First-principles data

According to DFT (PBE), the Sc_i (q = 0) defect in In3ScO6 (No. 146) (30-atom cell, from the pure elements) has an E_form of 0.10 eV.

At the HSE06 hybrid DFT level, ordered AlP0.5As0.5 (No. 160) shows a theoretical lowest direct band-gap energy E_dir of 2.940 eV.

At the DFT (PBE) level, Pd2GeSi (Pmn21) shows a lattice parameter along the a axis of 3.466 angstrom, a cell length b of 5.819 angstrom, a c of 6.273 angstrom, a ρ of 8.230 g/cm3, a mean nearest-neighbor separation of 2.495 angstrom and a minimum interatomic distance of 2.453 angstrom.

At the DFT (PBEsol) level, the ZnCdSSe(11-20) surface (No. 156) (4.0 Å film) shows an ionization potential of 6.12 eV.

At the rev-vdW-DF2 level, the Te_i (q = 0) defect in GeBi2Sb2Te7 (No. 164) (36-atom cell, from the pure elements) (remark: doubtful) shows an E_form of 1.85 eV.

At the r2SCAN+rVV10 level, a two-dimensional crystal of alpha-SnO (3 layers) shows an electron affinity of 3.85 eV. When SnO (P4/nmm) is measured, the electron affinity is 3.8 eV (printed film about 4 nm thick, UPS).

At the optB88-vdW level, CaPbB4C4 (I422) shows a hole effective mass m_h* harmonically averaged over directions of 0.442 m_0.

At the r2SCAN meta-GGA level, the marcasite FeTe2(110) surface (No. 58) (11.9 Å film) (remark: doubtful) shows a vacuum work function of 4.96 eV.

At the PBE+D3(BJ) level, the Se_S (q = 0) defect in WTaSSe3 (No. 156) (24-atom cell) shows a DOS within ~0.4 eV of E_F of 0.360 states/eV per atom.

According to DFT (PBEsol), a neutral S vacancy in ZrSiS (P4/nmm) (24-atom cell, from the pure elements) (remark: doubtful: it includes the strain energy of another functional's geometry) has an E_form of 3.50 eV.

At the DFT (PBE) level, Al3In3P3Sb2As (No. 157) shows a theoretical VBM–CBM gap of 0.00 eV.

According to MACE-MPA-0 (machine-learned potential), the TiGeSi(001) surface (No. 15) (4.3 Å film) has a surface energy γ of 1.47 J/m2.

According to DFT (PBE), the (100) surface of PNbS4 (I-4) (14.1 Å film) (remark: doubtful: it includes the strain energy of another functional's geometry) has a surface energy γ of -0.13 J/m2.

According to DFT (PBEsol), the S_As defect in Ga2InPAs2 (No. 44) (25% S) has a theoretical widest DOS gap near the Fermi level E_F of 0.219 eV and a theoretical energy gap between occupied and unoccupied states of 0.000 eV.

According to DFT (PBEsol), MgZnO2 (P3m1) has a volume of 11.9 Å^3/atom.

At the PBE0 level, the N_O defect in ZrTiSrBaO6 (No. 216) (16.7% N) shows a theoretical energy gap between occupied and unoccupied states of 1.310 eV, a net spin magnetic moment per cell of 1 μB and a largest atomic spin magnetic moment of 0.554 μB.

At the DFT (PBE) level, Al2GaInO6 (No. 146) shows a lattice parameter along the a axis of 5.075 angstrom and a c of 13.55 angstrom.

At the DFT (PBE) level, SnLi (No. 10) shows a minimum interatomic distance of 2.980 angstrom.

According to MACE-MPA-0 (machine-learned potential), the Se_Te (q = 0) defect in Cd3Mg3S3Te2Se (No. 157) (36-atom cell, from the pure elements) has an E_form of -0.69 eV.

At the DFT (PBEsol) level, tetragonal Mn2As (No. 129) shows a DOS within ~0.2 eV of E_F of 0.543 states/eV per atom, an electron spin polarization in an energy window around E_F of -46.89 % and a largest atomic spin magnetic moment of 3.025 μB. Measurements on it find an ordered moment of 3.7 μB (Cu2Sb (C38) type, for Mn, 298 K, A site, neutron diffraction).

According to r2SCAN meta-GGA, the C_i (q = 0) defect in Al3Th (No. 194) (24-atom cell, Th-rich) has an E_form of 0.82 eV.

At the DFT (PBEsol) level, the (100) surface of NbMo2 (Fmmm) (8.0 Å film) (remark: doubtful: it includes the strain energy of another functional's geometry) shows a surface energy γ of 3.41 J/m2.

According to PBE+rVV10L, TiHf3C2N2 (No. 99) has a DOS within ~0.4 eV of E_F of 0.238 states/eV per atom.

At the DFT (PBE) level, the orthorhombic Ca3NAs(001) surface (10.0 Å film) shows a theoretical VBM–CBM gap of 0.75 eV.